First-principles data

4H-silicon carbide, Ar interstitial by G0W0 from r2SCAN + r2SCAN relaxation energies (remark: the carriers may be the host's own; a lower state may be missing; the host's gap may be too narrow; not converged with the cell's size; not checked against measurements) → (+2/+1) double donor level above the valence band 1.47 eV, (+1/0) donor level above the valence band 1.67 eV